Computed values

Formula	System	Theory	Remark	Result
Cr adatom on free-standing single-layer 1H-MoS2 with a 21.8° tilt boundary of 5- and 7-fold rings containing S-S bonds	adatom at its binding site	r2SCAN+rVV10	this method missed its lab check	out-of-plane distance from the center plane of the sheet 1.25 Å
one Cr adatom on unsupported graphene with a double vacancy whose 4 dangling bonds are each capped by one H	at the energy maximum along the penetration reaction coordinate	r2SCAN+rVV10	-	out-of-plane distance from the center plane of the sheet 1.07 Å; Bader charge of Cr 1.01 e; Cr magnetic moment (Hirshfeld) 3.72 Bohr magnetons; total magnetic moment 4 Bohr magnetons; nearest-neighbor Cr–H distance 1.89 Å; nearest-neighbor Cr–C distance 2.02 Å
one aluminum atom on free-standing graphene with a six-atom hole (one ring) whose 6 rim atoms each carry one hydrogen atom	adatom at its binding site	r2SCAN+rVV10	this method missed its lab check	out-of-plane distance from the center plane of the sheet 1.83 Å
one Bi atom on free-standing graphene with a six-atom hole (one ring)	at the transition state for passing through	r2SCAN+rVV10	the top is a crossing of two electronic states	out-of-plane distance from the center plane of the sheet 0.11 Å; Bader charge of Bi 0.84 e; Bi magnetic moment (Hirshfeld) 0.83 Bohr magnetons; total magnetic moment 3 Bohr magnetons; nearest-neighbor Bi–C distance 2.25 Å; energy penalty for distorting the sheet 0.17 eV
single Ni adatom on a free-standing pristine 1H-WSe2 monolayer	adatom at its binding site	r2SCAN+rVV10	this method missed its lab check	out-of-plane distance from the center plane of the sheet 2.56 Å
individual N atom on a suspended single-layer h-BN membrane with an isolated boron monovacancy	where it comes down on the surface	r2SCAN+rVV10	-	vertical distance from the central plane of the sheet 0.49 Å; Bader charge on N 0.01 e; magnetic moment in the PAW sphere of N 0.00 μB; shortest distance from the guest N to the sheet's N 1.48 Å; maximum displacement d_max of any atom in the sheet 0.40 Å; total spin magnetic moment 0.00 Bohr magnetons
single Co atom on freestanding 1T-HfS2 monolayer with two S vacancies at nearest sites on opposite faces	adatom at its binding site	r2SCAN+rVV10	this method missed its lab check	out-of-plane distance from the center plane of the sheet 1.01 Å
one Zr adatom on Stone-Wales-defective free-standing graphene	adatom at its binding site	r2SCAN+rVV10	this method missed its lab check; the atom heals the defect	out-of-plane distance from the center plane of the sheet 2.01 Å
one In atom on free-standing monolayer 1H-MoTe2 with two Te vacancies, one in each face and as close as they can be	where it lands	r2SCAN+rVV10	this method missed its lab check	out-of-plane distance from the center plane of the sheet 2.88 Å
one Cs atom on free-standing graphene with a Stone-Wales defect	at the transition state for passing through	r2SCAN+rVV10	the atom heals the defect	out-of-plane distance from the center plane of the sheet 0.06 Å; Bader charge of Cs 0.85 e; Cs magnetic moment (Hirshfeld) 0.01 Bohr magnetons; total magnetic moment 1 Bohr magnetons; nearest-neighbor Cs–C distance 2.38 Å; energy penalty for distorting the sheet 11.68 eV
single Ta adatom on a free-standing pristine GaS monolayer	at its most stable site	r2SCAN+rVV10	a lower state that displaces an atom of the sheet isn't counted	out-of-plane distance from the center plane of the sheet 0.00 Å; Bader charge of Ta 0.71 e; Ta magnetic moment (Hirshfeld) 0.56 Bohr magnetons; total magnetic moment 1 Bohr magnetons; nearest-neighbor Ta–Ga distance 2.56 Å; nearest-neighbor Ta–S distance 2.86 Å
one Ne atom on free-standing pristine monolayer h-BN	in its physisorption well	r2SCAN+rVV10	-	vertical distance from the central plane of the sheet 2.96 Å; Bader charge on Ne -0.01 e; shortest distance between the guest Ne and the B atoms of the sheet 3.27 Å; shortest distance between the guest Ne and the N atoms of the sheet 3.24 Å; maximum displacement d_max of any atom in the sheet 0.01 Å; total spin magnetic moment 0.00 Bohr magnetons